DFT results

PBEsol, Reuss's bound at 300 K gives Ir2YP2 [#164] a Reuss bulk modulus at 300 K by PBEsol of 161 GPa.

PBEsol, Reuss's bound at 300 K gives CuSiP2 [#122] a Reuss bulk modulus at 300 K by PBEsol of 101.1 GPa.

PBEsol, Reuss's bound at 300 K gives Zn3Ni3Li4 [#160] a Reuss bulk modulus at 300 K by PBEsol of 74 GPa.

PBEsol, Reuss's bound at 300 K predicts that SnZr2Sc [#63] has a Reuss bulk modulus at 300 K by PBEsol of 92.7 GPa.

PBEsol, Reuss's bound at 300 K predicts that skutterudite IrP3 [Im-3] has a Reuss bulk modulus at 300 K by PBEsol of 181.2 GPa.

PBEsol, Reuss's bound at 300 K predicts that L12 Al3Hf has a Reuss bulk modulus at 300 K by PBEsol of 105 GPa.

PBEsol, Reuss's bound at 300 K gives Ga3Mo2Hf3H [#193] a Reuss bulk modulus at 300 K by PBEsol of 163.2 GPa.

PBEsol, Reuss's bound at 300 K gives Ga5Zn4Pd2Ca3 [#71] a Reuss bulk modulus at 300 K by PBEsol of 65.6 GPa.

PBEsol, Reuss's bound at 300 K predicts that rock-salt ZrB has a Reuss bulk modulus at 300 K by PBEsol of 164.8 GPa.

PBEsol, Reuss's bound at 300 K gives rock-salt TbSe [#225] a Reuss bulk modulus at 300 K by PBEsol of 85.7 GPa.

PBEsol, Reuss's bound at 300 K gives TlHg2RuTm4 [#123] a Reuss bulk modulus at 300 K by PBEsol of 85.4 GPa.

PBEsol, Reuss's bound at 300 K predicts that CuCaSb [#189] has a Reuss bulk modulus at 300 K by PBEsol of 58 GPa.